Calculated properties

According to r²SCAN+rVV10, an isolated Nb atom on a single MoS₂ layer has a shortest distance to an S atom at the most stable adsorption site of 2.37 angstrom, a height h at the preferred adsorption site, above the top atom of the clean surface of 1.44 angstrom, a Bader charge at the preferred adsorption site of 1.11 e and an unsigned Hirshfeld spin moment of the adatom in its ground-state adsorption site of 2.63 μB.